Computed values

Formula & Symmetry & Functional & Result \\
\hline
CrMn$_{2}$SnN & P4/mmm & r2SCAN meta-GGA & interband imaginary permittivity ε″ at 3 eV 12; interband imaginary permittivity ε″ at 5 eV 7.6 \\
Bi$_{12}$GaO$_{20}$ & I23 & r2SCAN meta-GGA & interband imaginary permittivity ε″ at 3 eV 0.14; interband imaginary permittivity ε″ at 5 eV 7.5 \\
Pt$_{4}$InB & C2/c & r2SCAN meta-GGA & interband imaginary permittivity ε″ at 0.5 eV 86; interband imaginary permittivity ε″ at 0.75 eV 41; interband imaginary permittivity ε″ at 1 eV 26; interband imaginary permittivity ε″ at 1.25 eV 23; interband imaginary permittivity ε″ at 1.5 eV 19; interband imaginary permittivity ε″ at 2 eV 15 \\
CuSe$_{2}$ & P6$_{3}$/mmc & r2SCAN meta-GGA & interband imaginary permittivity ε″ at 3 eV 7.5; interband imaginary permittivity ε″ at 5 eV 5.4 \\
Zr$_{6}$Sb$_{2}$N & C2/m & r2SCAN meta-GGA & interband imaginary permittivity ε″ at 0.5 eV 51; interband imaginary permittivity ε″ at 0.75 eV 32; interband imaginary permittivity ε″ at 1 eV 27; interband imaginary permittivity ε″ at 1.25 eV 26; interband imaginary permittivity ε″ at 1.5 eV 27; interband imaginary permittivity ε″ at 2 eV 22 \\
CaNi$_{2}$Si & P6$_{3}$/mmc & r2SCAN meta-GGA & interband imaginary permittivity ε″ at 3 eV 7.2; interband imaginary permittivity ε″ at 5 eV 5.2 \\
SrAg3In & Imma & r2SCAN meta-GGA & interband imaginary permittivity ε″ at 0.5 eV 108; interband imaginary permittivity ε″ at 0.75 eV 63; interband imaginary permittivity ε″ at 1 eV 28; interband imaginary permittivity ε″ at 1.25 eV 21; interband imaginary permittivity ε″ at 1.5 eV 15; interband imaginary permittivity ε″ at 2 eV 8.4 \\
TiV$_{2}$P & Cmcm & r2SCAN meta-GGA & interband imaginary permittivity ε″ at 3 eV 20; interband imaginary permittivity ε″ at 5 eV 7.0 \\
La$_{3}$In$_{5}$ & Cmcm & r2SCAN meta-GGA & interband imaginary permittivity ε″ at 0.5 eV 58; interband imaginary permittivity ε″ at 0.75 eV 38; interband imaginary permittivity ε″ at 1 eV 33; interband imaginary permittivity ε″ at 1.25 eV 27; interband imaginary permittivity ε″ at 1.5 eV 24; interband imaginary permittivity ε″ at 2 eV 17 \\
ScAu$_{4}$In & Cmmm & r2SCAN meta-GGA & interband imaginary permittivity ε″ at 0.5 eV 42; interband imaginary permittivity ε″ at 0.75 eV 28; interband imaginary permittivity ε″ at 1 eV 28; interband imaginary permittivity ε″ at 1.25 eV 25; interband imaginary permittivity ε″ at 1.5 eV 22; interband imaginary permittivity ε″ at 2 eV 21 \\
PdAu$_{2}$Zn$_{7}$ & P3m1 & r2SCAN meta-GGA & interband imaginary permittivity ε″ at 0.5 eV 122; interband imaginary permittivity ε″ at 0.75 eV 72; interband imaginary permittivity ε″ at 1 eV 51; interband imaginary permittivity ε″ at 1.25 eV 32; interband imaginary permittivity ε″ at 1.5 eV 15; interband imaginary permittivity ε″ at 2 eV 8.1 \\
W$_{5}$Mo & C2/m & r2SCAN meta-GGA & interband imaginary permittivity ε″ at 0.5 eV 18; interband imaginary permittivity ε″ at 0.75 eV 27; interband imaginary permittivity ε″ at 1 eV 20; interband imaginary permittivity ε″ at 1.25 eV 17; interband imaginary permittivity ε″ at 1.5 eV 19; interband imaginary permittivity ε″ at 2 eV 27 \\
Y$_{3}$Ni$_{3}$Ga$_{8}$ & C2/m & r2SCAN meta-GGA & interband imaginary permittivity ε″ at 0.5 eV 58; interband imaginary permittivity ε″ at 0.75 eV 44; interband imaginary permittivity ε″ at 1 eV 39; interband imaginary permittivity ε″ at 1.25 eV 38; interband imaginary permittivity ε″ at 1.5 eV 32; interband imaginary permittivity ε″ at 2 eV 22 \\
Ti$_{3}$AlO & Pm-3m & r2SCAN meta-GGA & interband imaginary permittivity ε″ at 3 eV 13; interband imaginary permittivity ε″ at 5 eV 7.4 \\
Sc$_{3}$TiPt$_{4}$ & I4/mmm & r2SCAN meta-GGA & interband imaginary permittivity ε″ at 3 eV 4.3; interband imaginary permittivity ε″ at 5 eV 16 \\
MgPd$_{3}$Au$_{2}$ & Cmmm & r2SCAN meta-GGA & interband imaginary permittivity ε″ at 3 eV 10; interband imaginary permittivity ε″ at 5 eV 4.9 \\
L12 Mn$_{3}$Sb & - & r2SCAN meta-GGA & interband imaginary permittivity ε″ at 0.5 eV 52; interband imaginary permittivity ε″ at 0.75 eV 34; interband imaginary permittivity ε″ at 1 eV 27; interband imaginary permittivity ε″ at 1.25 eV 23; interband imaginary permittivity ε″ at 1.5 eV 19; interband imaginary permittivity ε″ at 2 eV 16 \\
CaIr$_{2}$In$_{3}$ & Cmcm & r2SCAN meta-GGA & interband imaginary permittivity ε″ at 3 eV 8.9; interband imaginary permittivity ε″ at 5 eV 8.8 \\
LaYAu$_{2}$Ge$_{2}$ & P3m1 & r2SCAN meta-GGA & interband imaginary permittivity ε″ at 3 eV 14; interband imaginary permittivity ε″ at 5 eV 8.7 \\
NbWMo$_{3}$ & C2/m & r2SCAN meta-GGA & interband imaginary permittivity ε″ at 3 eV 21; interband imaginary permittivity ε″ at 5 eV 22 \\
UNiRuPt & Pmmm & r2SCAN meta-GGA & interband imaginary permittivity ε″ at 3 eV 32; interband imaginary permittivity ε″ at 5 eV 15 \\
VMoNiIr & Pmmm & r2SCAN meta-GGA & interband imaginary permittivity ε″ at 0.5 eV 63; interband imaginary permittivity ε″ at 0.75 eV 54; interband imaginary permittivity ε″ at 1 eV 48; interband imaginary permittivity ε″ at 1.25 eV 51; interband imaginary permittivity ε″ at 1.5 eV 43; interband imaginary permittivity ε″ at 2 eV 43 \\
BaAlSi & P6$_{3}$/mmc & r2SCAN meta-GGA & interband imaginary permittivity ε″ at 3 eV 13; interband imaginary permittivity ε″ at 5 eV 8.0 \\
Sr2Mg6Au3 & P-62m & r2SCAN meta-GGA & interband imaginary permittivity ε″ at 3 eV 2.7; interband imaginary permittivity ε″ at 5 eV 3.0 \\